Formula & Space group & Functional & Compression modulus [GPa] \\
\hline
gallium yttrium nitride GaYN$_{2}$ & P3m1 & MACE-MPA-0 (machine-learned potential) & 96 \\